Calculated properties

the gas-phase reaction Te(NHMe)2 → TeH(NHMe) + HN=CH2 was studied in transition-state theory on ωB97M-V//PBE0-D3(BJ) (remark: not checked against measurements), where its log10(k∞/s⁻¹) at 200 °C equals -10.4, its log10(k∞/s⁻¹) at 300 °C equals -6.3 and its log10(k∞/s⁻¹) at 400 °C equals -3.3.
Within r2SCAN, a Zn atom (bonded to 4 O; to 5 O without the defect; 2.24 Å from the defect) at an O vacancy (charge +2; the missing O was bonded to 2 Ga and 1 Zn; nearest metals Zn at 2.2 Å, Ga at 2.3 Å, Ga at 2.3 Å, Ga at 3.0 Å and Ga at 3.2 Å) in amorphous indium gallium zinc oxide with an atomic ratio of In:Ga:Zn = 1:2:1 (remark: not checked against measurements; a learned potential made the glass; without the cell's charged background, about 0.2 eV higher per unit of positive charge; with the core hole its sign may differ) is found to have an initial-state ΔBE(Zn 1s) vs. the Zn mean in the defect-free film of 0.54 eV and a ΔE_B(Zn 1s, initial state) with respect to the same site in the defect-free cell of 0.67 eV.